Q: What does r2SCAN give for La2PtZn4Ge3 (P-4m2, No. 115)?
A: The ρλ along the worst axis is 40.0 ×10⁻¹⁶ Ω m².

Task: estimate the r2SCAN result for Ti5ZnAl2 (I4/mmm, No. 139).
Answer: nearest-neighbour bond length d(Ti–Al) 2.81 angstrom and nearest-neighbour bond length d(Ti–Zn) 2.83 angstrom

Task: estimate the r2SCAN result for Rb2Li2GeO4 (P-1, No. 2).
Answer: 2p orbital population per O atom (occupied states) 5.2 and normalized first moment of the occupied O 2p projected density of states about the VBM -1.39 eV

Q: What does r2SCAN give for Nb3Mn3N (I41md, No. 109)?
A: The net magnetic moment μ is 0.4 μ_B/atom.

Task: estimate the r2SCAN result for CaMnPH (P4/nmm, No. 129).
Answer: m* of holes parallel to the (001) plane 1.1 mₑ and mh* along c 1.1 mₑ

Task: estimate the r2SCAN+rVV10 result for C13H13FO4 (P21, No. 4).
Answer: electric field gradient (EFG) Vzz at fluorine nuclei 28.4 ×10²¹ V/m² and η of the EFG at F 0.03

Q: What does r2SCAN give for Ta7Nb2Pd (P-1, No. 2)?
A: The small-sphere absorption in water over the 400–700 nm range is 15 μm²/μm³ and the small-sphere absorption in water over the 700–1350 nm range is 3.5 μm²/μm³.

Q: What does r2SCAN+rVV10 give for SnAs4Se7 (P-3m1, No. 164)?
A: The m* of holes parallel to the (001) plane is 0.43 mₑ and the mh* along c is 2.4 mₑ.

Task: estimate the r2SCAN result for L21 Fe2CrAl.
Answer: shear modulus 82.5 GPa, Young's modulus of elasticity 205 GPa, Poisson's ratio 0.24, mass density 6.57 g/cm^3, bulk modulus (K) 132 GPa and AU 1.1

Q: What does r2SCAN give for Sr2BiIrO6 (R-3, No. 148)?
A: The bulk elastic modulus is 133 GPa.

Task: estimate the r2SCAN result for Ba2SrRhO6 (C2/m, No. 12).
Answer: stiffness coefficient c11 175 GPa, stiffness coefficient c12 64.6 GPa, stiffness coefficient c13 92.6 GPa, stiffness coefficient c22 168 GPa, stiffness coefficient c23 92.9 GPa and stiffness coefficient c33 145 GPa

Q: What does r2SCAN give for CaAlPO (Pmc21, No. 26)?
A: The energy above hull (E_hull) is 69 meV per atom, the cohesive energy Ec is 5.03 eV per atom and the mass density is 2.49 g/cm^3.